DFT results

## rhombohedral BaSrPtZn (11-20) surface (space group R3m, rhombohedral), thickness t = 4.4 Å
hybrid DFT (HSE06) results
theoretical energy band gap: 0.00 eV

## trigonal InSnBi (11-20) surface (space group P3m1, trigonal), thickness t = 8.5 Å
HSE12s results
theoretical energy band gap: 0.00 eV